Task: estimate the PET-OMat-S (machine-learned potential) result for a neutral P_i center in tetragonal GeP (32-atom cell, P-rich growth conditions).
Answer: formation energy 2.17 eV

Q: What does rVV10 give for a neutral Vac_Te center in HfTeSe4 in C2/m (36 atoms per supercell, pure elements as reference) (remark: doubtful: the cell, or its vacuum, may be too small for this result)?
A: The formation energy is 1.14 eV.

Task: estimate the PET-MAD-S 1.6 (machine-learned potential) result for a neutral Ca_i center in Ca3Mg3In8 in C2/m (28 atoms per supercell, pure elements as reference).
Answer: formation energy 1.57 eV

Task: estimate the DFT-r2SCAN result for a neutral Vac_N center (site 3 of 8) in InAl7N8 in Pm (32 atoms per supercell, pure elements as reference).
Answer: formation energy 4.56 eV